Simulation summary

Ba₇Rh₂Ag₂ (P1̄) / r2SCAN / ΔEf -0.19 eV per atom
La₅Cu₄Zn (P4/mmm) / r2SCAN / ΔEf -0.15 eV per atom